2H-niobium disulfide, +6.75% [1-100]/[0001] shear strain / rVV10 / lowest zone-center optical phonon frequency (negative if imaginary) 21.34 cm^-1
TiAg3LiSeS3 (R3m, No. 160) / HSE / computed electronic band gap 2.34 eV